Crystal, Space group, Case, Method, Remark, E_f [eV]
CdGeTeO6, P312, "neutral cadmium self-interstitial, 27-atom cell, μi = μi(pure element)", BEEF-vdW, doubtful: it includes the strain energy of another functional's geometry, 3.34